* Al4Ga2InScO12 (P1): MACE-MPA-0 (machine-learned potential) isotropic aggregate V_S 4.088 km/s, Debye temperature from elastic wave velocities 610.3 K
* Al2In2S3Se (Pm): GGA-PBEsol isotropic aggregate V_S 2.247 km/s, Debye temperature from elastic wave velocities 263.6 K
* Ba4Y2ScInSe10 (Cm): PET-MAD-S 1.6 (machine-learned potential) isotropic aggregate V_S 2.003 km/s, Debye temperature from elastic wave velocities 213.3 K
* Al2In2AsSb3 (Pm): GGA-PBEsol isotropic aggregate V_S 2.177 km/s, Debye temperature from elastic wave velocities 232.5 K